Computed values

| compound | space group | case | method | result |
|---|---|---|---|---|
| CoMn5S4 | Pmm2 | - | r2SCAN | formation enthalpy -0.8 eV atom⁻¹ |
| Sc2Hg9Ge4F24 | P-1 | wavelength: 633, thickness: 10 | r²SCAN+D4 | minimum plasma frequency over polarization directions 0.00 eV; ratio of the second-largest to the largest principal plasma energy 1; transparency bandwidth above the lowest plasmon energy 2.89 eV; reflectance (633 nm) 53 %; localized surface plasmon resonance quality factor −ε1/ε2 at 633 nm 1.49; CIELAB lightness 79 |
| CuCsO | I4/mmm | temperature: 300 | Boltzmann equation in the hybrid HSE06 | average lattice thermal conductivity at 300 K (HSE06) 0.84 W m⁻¹ K⁻¹; κL along the lowest-κ direction at 300 K (HSE06, BTE) 0.83 W m⁻¹ K⁻¹; HSE06 Boltzmann-transport lattice thermal conductivity anisotropy (highest/lowest direction) at 300 K 1.05; mean frequency-normalised phonon linewidth at 300 K from HSE06 Boltzmann transport 4.75 %; relative weight of the Wigner coherence term in κ_lat at 300 K (BTE with the HSE06 hybrid functional) 17.61 % |
| MoCrO4 | Cmmm | - | r2SCAN | bulk modulus B 247 GPa |
| MgCo2O4 | Fd-3m | - | r²SCAN+U+rVV10 | shear modulus of elasticity 85 GPa; modulus of elasticity 225 GPa |
| SnPd3Mg6 | P4/mmm | - | r2SCAN | formation enthalpy -0.5 eV atom⁻¹ |
| KSbO5H4 | P-1 | - | r2SCAN | energy separation to the next conduction band at the CBM 2.33 eV; minimum splitting between the top two valence bands near the VBM 0.11 eV; hole effective mass in the lightest direction 2.03 m0; magnitude of the exchange splitting of the valence band edge 0.00 eV; vertical energy spacing from the valence band edge to the next band below 0.20 eV |
| Ti3Po2O10 | Pbcn | - | HSE06 | calculated E_gap 3.6 eV |